intermetallic TiAuGa in F-43m by r²SCAN → magnetic moment per atom 0.00 μB per atom
ScGe2 in Cmcm by GGA-PBEsol → atomic volume 17.8 Å³/atom